Simulation summary

Compound & Symmetry & observed & Theory & Result \\
\hline
zincblende MgO & - & MgO (rock-salt, Fm-3m): band gap 8.0 eV (approximate value) & HSE06 & calculated minimum direct energy gap 5.27 eV \\
As2LaLi3 & P-3m1 & - & r²SCAN+rVV10 & calculated minimum direct energy gap 1.18 eV \\
H2Sr2Te & P-3m1 & - & HSE06 & calculated minimum direct energy gap 2.82 eV; calculated Eg (with SOC) 2.05 eV \\
AsIn3P2 & Cc & - & HSE06 & calculated minimum direct energy gap 1.02 eV; mass density 5.01 g/cc; energy above the lowest-energy combination of other phases 4 meV per atom \\